DFT results

At the DFT-r2SCAN level, B5P4Sb (Imm2, No. 44) shows a direction-averaged hole mass m_h (harmonic mean) of 0.334 m0.